Computed values

Formula  System  Theory  Remark  E_mix (reference: PbBr2 and PbCl2 sheets of the same type) [meV atom⁻¹]
BrClPb  freestanding sheet  PBE  doubtful: the cell and its end members may not have kept one structure  0.528